crystal & space group & case & theory & remark & result \\
\hline
InAl4Sb5 & I-4, no. 82 & - & DFT-HSE06 & without LO-TO splitting & highest-frequency Γ mode without LO–TO splitting 315 1/cm \\
Ga3Al2PAs4 & R3m, no. 160 & - & rMGGAC & doubtful: the run may have ended in a false, metastable or unconverged electronic or spin state & calculated Eg (direct) 2.428 eV \\
BaSO3 & P2_1/m, no. 11 & - & vdW-DF2 & - & cell volume per atom 17.5 Å^3/atom \\
Zr3TiSe2Te6 & P2/m, no. 10 & under biaxial strain of +1% in the (001) plane & mBEEF & - & density of states within about 0.4 eV of the Fermi energy 0.291 states/eV per atom \\